hybrid DFT (HSE06) run on Y2MnSbO7 (Imma) finished: electronic dielectric constant = 4.24, refractive index = 2.06, Δn = 0.156, normal-incidence reflectivity from ε∞ = 0.120, electronic polarizability αe = 16.6 Å³ per formula unit
DFT (r2SCAN) run on CaMg2WN4 (Pmn21) finished: electronic dielectric constant = 4.64, lattice contribution to the static dielectric constant = 4.76, refractive index = 2.15, Δn = 0.055, normal-incidence reflectivity from ε∞ = 0.134, electronic polarizability αe = 14.7 Å³ per formula unit
hybrid DFT (HSE06) run on Pb3Fe2F12 (P-1) finished: electronic dielectric constant = 2.97, refractive index = 1.72, Δn = 0.031, normal-incidence reflectivity from ε∞ = 0.071, electronic polarizability αe = 22.7 Å³ per formula unit
hybrid DFT (HSE06) run on C₄H₇LiO₂ (P2₁/c) finished: electronic dielectric constant = 2.24, refractive index = 1.50, Δn = 0.080, normal-incidence reflectivity from ε∞ = 0.040, electronic polarizability αe = 8.50 Å³ per formula unit
DFT (r2SCAN) run on Ca3YRhO6 (R-3c) finished: electronic dielectric constant = 4.55, lattice contribution to the static dielectric constant = 11.8, refractive index = 2.13, Δn = 0.189, normal-incidence reflectivity from ε∞ = 0.131, electronic polarizability αe = 18.1 Å³ per formula unit
hybrid DFT (HSE06) run on Sr₂HoMoO₆ (P2₁/c) finished: electronic dielectric constant = 4.51, refractive index = 2.12, Δn = 0.044, normal-incidence reflectivity from ε∞ = 0.129, electronic polarizability αe = 17.8 Å³ per formula unit
r²SCAN and r²SCAN+rVV10 run on Sr₄As₂O (I4/mmm) finished: electronic dielectric constant = 6.71, lattice contribution to the static dielectric constant = 24.0, refractive index = 2.59, Δn = 0.091, normal-incidence reflectivity from ε∞ = 0.196, electronic polarizability αe = 29.7 Å³ per formula unit
hybrid DFT (HSE06) run on Lu2CdSe4 (Fd-3m) finished: electronic dielectric constant = 6.19, refractive index = 2.49, Δn = 0.000, normal-incidence reflectivity from ε∞ = 0.182, electronic polarizability αe = 28.8 Å³ per formula unit